Calculated properties

Task: estimate the one-shot HSE06 on r²SCAN+rVV10 orbitals and geometries result for a free-standing (010) film of 8 cation layers cut from polar orthorhombic (Pca21) ZrO2 (polar axis c, bare) (remark: not checked against measurements; the k-mesh can miss a band edge).
Answer: electron affinity (from the bulk band edge, mean of both faces) 2.74 eV